r²SCAN gives Ca3Pd2Ag3 [P-62m] an intraband plasma frequency of 5.05 eV, a square root of the mean-square Fermi velocity of 7.87 ×10⁵ m/s, a ρλ of 15.7 ×10⁻¹⁶ Ω m², a minimum plasma energy ħω_p of 4.37 eV, a maximum plasma energy ħω_p of 5.36 eV and a best-axis ρλ of 13.4 ×10⁻¹⁶ Ω m².

r²SCAN predicts that beta-copper tetraborate has a G of 143 GPa, a Young's modulus (Y) of 353 GPa, a transverse contraction ratio of 0.24, a calculated density of 4.07 g/cm³, a bulk modulus of 215 GPa and a universal anisotropy index A^U of 0.26.